According to HSE06 hybrid DFT, Cl on O's site next to Ga on Zr's site in monoclinic ZrO2 in P21/c (charge +1, spin 1/2, on the O site with 3 Zr at a mean 2.09 Å, about C1 symmetry, nucleus: Zr with 7 O at 2.05 to 2.30 Å, 2.05 Å from the atom with the most spin) (remark: this charge is never the stable one; the isotropic part is numerically unsure by about 3 MHz; the isotropic part lacks core polarization) has a smallest-magnitude principal value of the ⁹¹Zr hyperfine tensor of 11.6 MHz, an A(⁹¹Zr) principal value (middle in magnitude) of 13.2 MHz and an A(⁹¹Zr) principal value (largest in magnitude) of 13.9 MHz.
At the HSE06 hybrid DFT level, H_{i}-Al_{Hf} in ordered Hf0.5Zr0.5O2 in Pc (polar orthorhombic phase, Hf and Zr in alternate (001) planes, charge -1, spin 1/2, about C1 symmetry, nucleus: Zr with 7 O at 2.04 to 2.31 Å, 3.55 Å from the atom with the most spin) (remark: hardly checked against measurements for such a metal; this charge is never the stable one; much of the isotropic part may be the PAW potential's error; the isotropic part is numerically unsure by about 3 MHz; the orbital term is left out, and may be large; the isotropic part lacks core polarization) shows a smallest-magnitude principal value of the ⁹¹Zr hyperfine tensor of -6.50 MHz, an A(⁹¹Zr) principal value (middle in magnitude) of -7.79 MHz and an A(⁹¹Zr) principal value (largest in magnitude) of -8.44 MHz.
According to HSE06 hybrid DFT, C on O's site next to Zr on Hf's site in HfO2 in Pca21 (charge -1, spin 1/2, on the O site with 4 Hf at a mean 2.18 Å, about C1 symmetry, nucleus: Zr with 6 O at 2.05 to 2.29 Å and 1 C at 2.19 Å, part of the defect, 2.19 Å from the atom with the most spin) (remark: this charge is never the stable one; the isotropic part is numerically unsure by about 3 MHz; the electron may be partly the host's own; the isotropic part lacks core polarization) has a smallest-magnitude principal value of the ⁹¹Zr hyperfine tensor of -30.6 MHz, an A(⁹¹Zr) principal value (middle in magnitude) of -35.4 MHz and an A(⁹¹Zr) principal value (largest in magnitude) of -59.3 MHz.